{"compound": "tetragonal La2Pt2In intermetallic", "space_group": "P4/mbm", "system": "(1 0 0)-oriented surface, d_slab = 7.8 Å", "method": "PET-MAD-S 1.6 (machine-learned potential)", "surface energy per unit area [J m⁻²]": 1.22}
{"compound": "triclinic CoCuCl3I", "space_group": "P1", "method": "PBEsol", "bulk modulus B [GPa]": 7}
{"compound": "monoclinic magnesium zinc nitride Mg2ZnN2(1 0 0)", "space_group": "C2/m", "system": "d_slab = 13.9 Å", "method": "r²SCAN+D3(BJ)-ATM", "conduction band minimum below the vacuum level [eV]": 3.40}
{"compound": "orthorhombic lanthanum gallium germanide La3Ga3Ge", "space_group": "Imm2", "system": "Ga_Ge^{0} defect, supercell size: 35 atoms, reference: pure elements", "method": "PBEsol", "defect formation energy [eV]": 0.44}
{"compound": "monoclinic PdAu2Sn4 intermetallic", "space_group": "C2/m", "system": "(0 1 0)-oriented surface, d_slab = 6.3 Å", "method": "r²SCAN+SOC", "density of states within about 0.2 eV of the Fermi energy [states/eV per atom]": 0.418}
{"compound": "Ca4SO3Cl4", "space_group": "C2", "method": "r²SCAN+D3(BJ)", "electron effective mass m* [m₀]": 1.01}
{"compound": "orthorhombic Sc2Cu2Sn intermetallic", "space_group": "Cmmm", "system": "(1 1 0)-oriented surface, d_slab = 11.8 Å", "method": "HSE06", "E_vac − E_F [eV]": 3.32}
{"compound": "AuAg4Sn intermetallic", "system": "slab cut parallel to the (010) plane, about 9 Å thick, orientation given in the ordered crystal's axes, with antimony in place of the outermost tin", "method": "PBEsol", "E_vac − E_F [eV]": 4.50}
{"compound": "HfNi7As2", "space_group": "I4/mmm", "system": "(100) surface, 5.6 Å film", "method": "PBEsol", "E_vac − E_F [eV]": 4.50}
{"compound": "tetragonal Co2Pt3 intermetallic", "space_group": "I4/mmm", "method": "HSE12s", "magnetic moment [μB per atom]": 1.10}
{"compound": "rhombohedral Zn7S4Te3", "space_group": "R3m", "system": "Se_Te defect (site 1 of 3), 1/9 substitution", "method": "r²SCANh+SOC", "computed largest energy gap near the Fermi level [eV]": 0.959, "computed HOMO-LUMO energy gap ΔE_HL [eV]": 0.959}
{"compound": "Li2AgPSe4", "space_group": "I-42m", "method": "PBEsol", "cell volume per atom [Å^3/atom]": 22.6}